Calculated properties

cubic TiCu2Zn (Fm-3m); PBEsol; DOS within ~0.2 eV of E_F: 0.413 states/eV per atom; mean magnitude of the group velocity on the Fermi surface: 4.409 10⁵ m/s; Hill shear modulus: 58.38 GPa; E_VRH: 154.8 GPa; elastic constant C11: 178.0 GPa; elastic constant C12: 132.9 GPa
cubic W3Nb (Pm-3n); LDA (remark: doubtful); DOS within ~0.2 eV of E_F: 0.667 states/eV per atom
tetragonal YCu2GeAs (I4mm), in the unit cell of YRu2GeAs; PBEsol (remark: doubtful); DOS within ~0.2 eV of E_F: 0.440 states/eV per atom
trigonal Sn3Sb2 (P-3m1); HSE06; DOS within ~0.2 eV of E_F: 0.441 states/eV per atom
rhombohedral InGa3N2As2 (R3m); HISS; DOS within ~0.2 eV of E_F: 0.059 states/eV per atom
trigonal InGa3P2Sb2 (P3m1), +3% (0001) biaxial strain, out-of-plane dimension fixed; rMS-RPBEl; DOS within ~0.2 eV of E_F: 0.042 states/eV per atom
tetragonal Sc2CuSi2 (P4/mbm); r2SCAN; DOS within ~0.2 eV of E_F: 0.500 states/eV per atom
orthorhombic Pd3Cu2Ge (Cmmm); WC; DOS within ~0.2 eV of E_F: 0.273 states/eV per atom